Calculations on interstitial B at the Si-terminated CoSi₂(111)/Ti(0001) coincidence interface (1 solute per 0.86 nm², 7:12 surface unit cell match, twist angle 10.9°, Ti strain -2.2% and -2.2%) with r²SCAN (remark: not checked against measurements; an idealized interface, with no sites tried inside the Ti; the partner has distorted; it's nearly two separate defects in one place; the fracture surfaces are metastable; the host has moments that may be an artifact; the interface was relaxed in a higher electronic state; on the faces it's nearly two separate defects; the conductor would break within itself first) yield a free-surface segregation energy from its most stable form, which pushes one Co off its site into an interstice, in bulk CoSi2 (negative if bound) (solute on the Ti fracture surface) of -1.95 eV. With r²SCAN, we obtain for interstitial B at the Si-terminated CoSi₂(111) ∥ Ta-terminated WC-prototype TaN(0001) coincidence interface (one impurity atom per 0.86 nm², near-coincidence match of 7:12 surface cells, in-plane rotation 10.9°, misfit accommodated by straining TaN -2.2% and -2.2%) (remark: not checked against measurements; an idealized interface, with no sites tried inside the TaN; it's nearly two separate defects in one place; on the faces it's nearly two separate defects; the conductor would break within itself first) a free-surface segregation energy from its most stable form, which pushes one Co off its site into an interstice, in bulk CoSi2 (negative if bound) (solute on the CoSi2 fracture surface) of -0.72 eV.